{"formula": "N₂O on CH₃-precovered Ru(0001) (5.9 CH₃/nm²)", "case": "supercell area of 1.02 nm²", "xc": "rev-vdW-DF2", "shortest N-Ru distance (adsorbate N, surface Ru) [Å]": 1.95, "shortest O-Ru distance (adsorbate O, surface Ru) [Å]": 2.01, "d_N–N of the adsorbed species [Å]": 1.21, "nitrogen–oxygen bond length in the adsorbate [Å]": 1.41}